Calculated properties

Crystal & Symmetry & System & Theory & Remark & Result & expt. \\
\hline
CaFe2P2 & I4/mmm & - & DFT (PBE) & - & magnetic moment per atom 0.00 μ_B/atom & - \\
Bi(BF4)F2 & P1 & - & r²SCAN+rVV10 & - & formation energy per atom -2.85 eV/atom & - \\
Zn2TiSnO6 & R3 & wavelength: 800 & crystal optics for second-harmonic generation (r²SCAN's bands, shifted to HSE06's gap) & - & birefringence value (Δn) at λ = 800 nm 0.050; short-wavelength phase-matching limit of the SHG output 570 nm & - \\
YZn4Al4P8 & P-3m1 & - & PBEsol, Reuss's bound at 300 K & - & PBEsol Reuss bulk modulus KR at 300 K 81.3 GPa & - \\
Tl4SeCl2 & Cc & - & r²SCAN+rVV10 & - & magnetic moment per atom 0.00 μ_B/atom & - \\
Hg2SbF7 & C2/m & - & hybrid DFT (HSE06) & - & calculated Eg (direct) 2.92 eV & - \\
SrBe2Br6 & C2/m & - & rev-vdW-DF2 & - & formation energy per atom -1.38 eV/atom & - \\
Sr2Mg12Sn7 & P-6 & temperature: 300 & Boltzmann equation in PET-MAD, on a structure that the potential relaxed and DFT didn't & - & mean lattice thermal conductivity κL at 300 K (BTE, machine learning potential) 1.12 W m⁻¹ K⁻¹; lattice thermal conductivity along the most conductive direction at 300 K from the Boltzmann transport equation with a machine-learned potential 1.58 W m⁻¹ K⁻¹; LTC in the most thermally resistive direction at 300 K from the phonon Boltzmann equation with MLIP force constants 0.89 W m⁻¹ K⁻¹; lattice thermal conductivity anisotropy ratio κ_max/κ_min at 300 K (BTE, machine-learned potential) 1.77; directionally averaged lattice thermal conductivity κL of the isotopically pure crystal at 300 K from the phonon BTE with an ML potential 1.14 W m⁻¹ K⁻¹; mean relative phonon linewidth at 300 K (BTE, machine-learning potential) 2.5 % & - \\
CoPdP & P4/nmm & - & DFT (r2SCAN) & - & formation energy per atom -0.55 eV/atom & - \\
Lu4Se3S & R-3m & - & DFT (r2SCAN) & - & V/N 21.4 Å^3/atom & - \\
rubidium disilicate & C2/c & - & hybrid DFT (HSE06) & - & calculated Eg (direct) 5.93 eV & - \\
SrRu4Sb12 & Im-3 & - & a learned potential, quasi-harmonic to first order, on a structure that the potential relaxed and DFT didn't & - & MLIP-predicted CLTE at T = 300 K, averaged over the three axes 8.7 ppm/°C; average linear CTE (300–1000 K, MLIP) 9.0 ppm/°C; Grüneisen γ (300 K, ML potential) 1.60; constant-volume temperature derivative of pressure at 300 K from a machine-learned force field 2.70 MPa/K; axial thermal expansivity along a at T = 300 K using a machine-learned force field 8.7 ppm/°C; αb (300 K, MLIP) 8.7 ppm/°C & - \\
RuOsBeO & P3m1 & - & DFT (r2SCAN) & - & formation energy per atom -1.40 eV/atom & - \\
Tl2HgSnSe4 & I-42m & - & r²SCAN+rVV10 & - & V/N 27.9 Å^3/atom & - \\
AuCu3-type YIn3 & - & - & DFT (r2SCAN) & - & D_calc 7.33 g/cm3; energy above the convex hull of competing phases -96 meV atom⁻¹; E_coh 3.36 eV/atom; Fermi-level density of states 0.49 per eV per atom & - \\
InTaO3 & Fd-3m & - & DFT (r2SCAN) & - & magnetic moment per atom 0.00 μ_B/atom & - \\
KSrPd2H4 & P4/mmm & - & DFT (r2SCAN) & - & D_calc 5.08 g/cm3; E_coh 2.97 eV/atom; Fermi-level density of states 0.153 per eV per atom & - \\
NbHS2 & P63/mmc & - & DFT (r2SCAN) & - & formation energy per atom -0.98 eV/atom & - \\
tetragonal zircon BiVO4 & I41/amd & - & r²SCAN with independent particles and HSE06's gap, at 589 nm & - & RI at 589 nm 2.38 & BiVO4 (phase not stated): refractive index = 2.45 (single crystal, at 670 nm, mean refractive index) \\
magnesium metagermanate ilmenite & - & - & r²SCAN, averaged at 300 K & - & mean hole effective mass mh* 3.39 mₑ & - \\
PtSiS & P213 & - & G₀W₀@r²SCAN & - & smallest direct energy gap from single-shot GW with r²SCAN orbitals and eigenvalues 2.21 eV; difference between the direct and fundamental band gaps (G0W0 from r2SCAN) 0.24 eV & - \\
CaHgO2 & R-3m & - & hybrid DFT (HSE06) & without LO-TO splitting & ω_max(Γ) 679 1/cm & - \\
ScTi3Fe8Si4 & Pm-3m & - & DFT (r2SCAN) & - & fraction of incident solar radiation absorbed by a flat surface 50 %; LSPR quality factor −ε′/ε″ (λ = 633 nm) 0.00; R(633 nm) 54 %; 633 nm reflectivity contrast between light polarizations 0 points; intermediate principal plasma energy normalized to the largest 1 & - \\
WB2Se3S & P3m1 & - & PBEsol, with HSE06's band energies & - & in-plane hole mobility (basal plane) 310 cm2/V·s; acoustic-phonon contribution to the hole resistivity, to the nearest 5% 50 % & - \\